Calculated properties

(benzene)(1,3-cyclohexadiene)ruthenium adsorbed on a full inhibitor layer of bis(dimethylamino)dimethylsilane (bound by SiMe2(NMe2)2 + H* → SiC4H12N* + C2H7N; 0.7 per nm²) on methylated amorphous SiO₂ with 2.8 × 10¹⁴ Si-CH₃/cm² and 1.4 × 10¹⁴ OH/cm² (SiOCH model) (at a gas pressure of 10 Pa, in a 1.45 nm² simulation cell) was studied in transition-state theory on r2SCAN+rVV10 (remark: not checked against measurements; one patch of a glass that a learned potential made; the slab may have a lower form; with estimated vibrations), where its log10 of the fractional coverage of physisorbed or chemisorbed intact molecules in equilibrium with the gas at 250 °C, not counting reactions equals -8.4.
H2 adsorbed on a full inhibitor layer of acetylacetone (enol) (bound by Hacac + NH2* → C5H7O2* + NH3; 3.4 per nm²) on amorphous Si₃N₄ with 4.3×10¹⁴ cm⁻² NH₂ and 4.3×10¹⁴ cm⁻² NH (at a gas pressure of 10 Pa, in a 1.16 nm² simulation cell) was studied in transition-state theory on optB88-vdW//r2SCAN+rVV10 (remark: r2SCAN+rVV10 missed its lab check on layers' densities and losses; one patch of a glass that a learned potential made; the slab has a lower form), where its log10 of the fractional coverage of physisorbed or chemisorbed intact molecules in equilibrium with the gas at 250 °C, not counting reactions equals -7.4.
Within transition-state theory on r2SCAN+rVV10, bis(ethylcyclopentadienyl)ruthenium adsorbed on a full inhibitor layer of bis(dimethylamino)dimethylsilane (bound by SiMe2(NMe2)2 → SiC6H17N2* + ½ H2; 1.9 per nm²) on clean (0001) surface of ruthenium (at a gas pressure of 10 Pa, in a 1.57 nm² simulation cell) (remark: not checked against measurements; with estimated vibrations) is found to have a log10 of the fractional coverage of physisorbed or chemisorbed intact molecules in equilibrium with the gas at 250 °C, not counting reactions of -7.6.
Within transition-state theory on rev-vdW-DF2//r2SCAN+rVV10, HfCl4 adsorbed on a full inhibitor layer of 1-hexyne (bound by BuCCH → C6H9* + ½ H2; 6.1 per nm²), less one molecule per cell, on bare Cu(111) (1.48 nm² cell, gas at 10 Pa) (remark: not checked against measurements; the adsorbed precursor has a lower state, perhaps behind a barrier; with estimated vibrations) is found to have a log10 of the fractional coverage of physisorbed or chemisorbed intact molecules in equilibrium with the gas at 250 °C, not counting reactions of -8.9.